Crystal & Space group & Theory & Remark & B_0 [GPa] \\
\hline
LaLuO3 & P63/mmc & GGA-PBEsol & - & 139 \\
tetragonal FeCu₄S₄ & I-42m & GGA-PBEsol & - & 95 \\
monoclinic MgRuO₄ & P2/c & GGA-PBEsol & - & 143 \\
trigonal In₄NPAs₂ & P3m1 & GGA-PBEsol & - & 66 \\
Ti₃GaC₂ MAX phase & - & HSE & - & 178 \\
trigonal Ga₄Al₂N₃P₃ & P3m1 & GGA-PBEsol & - & 117 \\
tetragonal La₃AuGa₂ & P4/mmm & HSE & - & 57 \\
Ga2TeS4 & C2/m & SevenNet-0+D3(BJ) (machine-learned potential) & - & 18 \\
hexagonal Rh₂Zn₄GeSi & P-6m2 & MACE-MPA-0 (machine-learned potential) & - & 130 \\
trigonal Sc₃As₂S & P-3m1 & GGA-PBEsol & - & 96 \\
hexagonal Ti₃Co₂Ga₃ & P-62m & HSE & - & 157 \\
Zr4TiZn & P4/mmm & MACE-MPA-0 (machine-learned potential) & doubtful: it relaxed to a cell whose proportions differ from the given one's by over 8% & 95 \\
tetragonal WRu₂Co & P4/mmm & GGA-PBEsol & - & 328 \\
cubic MgCaScIn & F-43m & HSE & - & 46 \\
Rb2TlKH4 & Cmmm & revPBE0 & - & 12 \\
tetragonal Pt₂PdGa & P4/mmm & GGA-PBEsol & - & 224 \\
Ag2CuSbS4 & I-42m & GGA-PBEsol & - & 68 \\
tetragonal In₄PAs₂Sb & P-42m & GGA-PBEsol & - & 54 \\
cubic NaMgSb & F-43m & PET-OMat-S (machine-learned potential) & - & 31 \\
tetragonal Y₃Ru₂Ni & P4/mmm & PET-OMat-S (machine-learned potential) & - & 98 \\
Pt3Cu5 & R-3m & PET-OMAD-S (machine-learned potential) & - & 190 \\
rhombohedral CaCd₂ZnTe₄ & R3m & PET-MAD-S 1.6 (machine-learned potential) & doubtful: the cell is unstable against strain in DFT & 36 \\
rhombohedral Ga₇As₂Sb₅ & R3m & GGA-PBEsol & - & 55 \\
tetragonal BeCaSnSiP₄ & I-4 & PET-MAD-S 1.6 (machine-learned potential) & - & 65 \\
cubic MgRhCuSn & F-43m & BEEF-vdW & - & 106 \\
triclinic I₄BrCl & P1 & HSE06+D3(BJ) & - & 10 \\
SrAg2Se2 & P-3m1 & GGA-PBEsol & - & 57 \\
tetragonal ScAg₂Ga & P4/mmm & HSE & - & 78 \\
hexagonal LuCuGa & P6₃/mmc & PET-OMAD-S (machine-learned potential) & - & 84 \\
monoclinic SrCa₃Cl₄Br₄ & Cm & GGA-PBEsol & - & 25 \\
orthorhombic W₃Pt₆Co₂Cu & Cmmm & GGA-PBEsol & - & 264 \\
BaCa3Zn2 & P4mm & PET-OMat-S (machine-learned potential) & - & 20 \\